{"formula": "Mg substituting for Ga at the 180° domain wall on (10-10) in wurtzite GaN", "case": "zigzag inversion domain wall IDB*, defect charge -1, one defect in every 197 Å² of wall plane, wall held planar throughout its motion", "xc": "r2SCAN on r2SCAN+rVV10 geometries", "remark": "not checked against measurements", "clean-wall barrier for an equal wall area [eV]": 6.649}
{"formula": "Mg in place of Al at the 180° domain wall on (11-20) in wurtzite AlN", "case": "the armchair inversion boundary, charge -1, one defect per 107 Å² of wall, wall moving held flat", "xc": "HSE06 on r2SCAN+rVV10 geometries", "remark": "not checked against measurements", "clean-wall barrier for an equal wall area [eV]": 2.017}
{"formula": "Yb substituting for Hf at the 180° domain wall on (010) in ferroelectric orthorhombic (Pca2_1) Hf0.5Zr0.5O2", "case": "cations ordered in alternating (001) layers, Pbca-type wall reversing the tetragonal pattern but keeping polar-layer registry, q = -1 defect on the (0, 0, 0) site of the paraelectric parent cell, one per 53 Å² of wall, switching path with O going through the cation plane", "xc": "LDA on r2SCAN+rVV10 geometries", "remark": "not checked against measurements", "clean-wall barrier for an equal wall area [eV]": 0.766}
{"formula": "vacancy on the O sublattice at the 180° ferroelectric domain wall on (010) in polar orthorhombic (Pca2₁) Hf0.5Zr0.5O2", "case": "X_2^- mode changes sign across the DW, polar layers unshifted (locally Pbca), [001] layered cation ordering, q = +1, O_3c site at (0.25, 0.75, 0.25) in the nonpolar reference cell, 1 defect/53 Å² of DW, DW motion by O shifts across the cation plane", "xc": "r2SCAN+rVV10", "remark": "not checked against measurements", "clean-wall barrier for an equal wall area [eV]": 0.743}
{"formula": "(Al_Hf, V_O) defect pair at the 180° domain wall parallel to (010) in the polar orthorhombic Pca2₁ phase of Hf0.5Zr0.5O2", "case": "for a complex in the +1 charge state at (0, 0, 0) and (0.25, -0.25, 0.25) of the nonpolar parent cell, one per 53 Å² of wall, 3-fold oxygen site, cation layers alternating along c, tetragonal distortion inverted, polar layers in registry, Pbca-like wall advancing as O moves through the cation plane", "xc": "LDA on r2SCAN+rVV10 geometries", "remark": "not checked against measurements", "clean-wall barrier for an equal wall area [eV]": 0.766}
{"formula": "ferroelectric Pca21 HfO2 with the La_Hf–V_O pair at a head-to-tail 90° (011) domain wall", "case": "a twin that exchanges b and c, by the operation (a,c,b), charge +1, defect at (0.5, 0, 0.5) and (0.25, -0.25, 0.75) of the non-polar parent's cell, 3-fold O site, one defect per 74 Å² of wall, wall moving with oxygen staying in its cation tetrahedron", "xc": "PBEsol on r2SCAN+rVV10 geometries", "remark": "not checked against measurements", "clean-wall barrier for an equal wall area [eV]": 0.079}
{"formula": "wurtzite GaN with Sc on an Ga site and O on an N site, paired, at the 180° domain wall on (10-10)", "case": "IDB* zigzag wall, q = +1, defect sites (0.333, 0.667, 0) and (-0.333, 0.333, 0) in the paraelectric reference cell, 99 Å² of wall per defect, wall kept planar as it moves", "xc": "HSE06 on r2SCAN+rVV10 geometries", "remark": "not checked against measurements", "clean-wall barrier for an equal wall area [eV]": 3.425}
{"formula": "vacancy on the O sublattice at the 180° ferroelectric domain wall on (100) in polar orthorhombic (Pca2₁) HfO2", "case": "with the tetragonal pattern reversed and the polar layers in register, charge 0, defect at (0.25, 0.75, 0.25) of the non-polar parent's cell, 3-fold O site, one defect per 51 Å² of wall, wall moving with oxygen crossing the cation plane", "xc": "PBEsol on r2SCAN+rVV10 geometries", "remark": "not checked against measurements", "clean-wall barrier for an equal wall area [eV]": 0.103}